DFT results

At the HISS level, a neutral Zr-on-Bi antisite in HfZrBi (I4mm) (27-atom cell) shows a density of states within about 0.4 eV of the Fermi level of 0.578 states/eV per atom.

According to HISS, Pt3In2Sb (Cmcm) has a density of states within about 0.4 eV of the Fermi level of 0.295 states/eV per atom.

At the r2SCAN+rVV10 level, Hf3N4V (R-3m) shows a density of states within about 0.4 eV of the Fermi level of 0.410 states/eV per atom.

According to DFT (r2SCAN), SrIn (C2/m) has a density of states within about 0.4 eV of the Fermi level of 0.349 states/eV per atom.

According to DFT (r2SCAN), NbTaTi (P3m1) has a density of states within about 0.4 eV of the Fermi level of 1.355 states/eV per atom.

At the vdW-DF3-opt1 level, Cu substituting for Pd (10-fold site) in Pd5S2 (P-1) (1 in 20) (remark: doubtful: the average over energy may be far from the value at the Fermi level itself, and can even change the other way) shows a density of states within about 0.4 eV of the Fermi level of 0.593 states/eV per atom.

At the MS0 level, O at the C position in β-Mn-type Al2CMo3 (1 of 4 replaced) shows a density of states within about 0.4 eV of the Fermi level of 0.648 states/eV per atom.

According to DFT-PBEsol, neutral Ti on the Mo site (site 4 of 4) in Mo7Ti (P4/mmm) (32-atom supercell) has a density of states within about 0.4 eV of the Fermi level of 0.593 states/eV per atom.

According to HISS, Pt2Pd5Al (Pbam) has a density of states within about 0.4 eV of the Fermi level of 0.624 states/eV per atom.

According to r2SCAN+D3(BJ), As at the Se position (site 4 of 5) in Pt3Se10Zr2 (P-3m1) (1 of 30 replaced) has a density of states within about 0.4 eV of the Fermi level of 0.144 states/eV per atom.

According to DFT (r2SCAN), Co3GeSc4 (P4/mmm) has a density of states within about 0.4 eV of the Fermi level of 0.307 states/eV per atom, a spin polarisation near the Fermi level of 31.51 % and a largest spin moment on one atom of 1.231 μB.

According to MS-PBEl, Pb at the In position in Ba2InO6Re (Fm-3m) (1 of 4 replaced) has a density of states within about 0.4 eV of the Fermi level of 0.299 states/eV per atom, a spin polarisation near the Fermi level of 92.34 %, a net spin moment of the cell of 7 μB and a largest spin moment on one atom of 1.873 μB.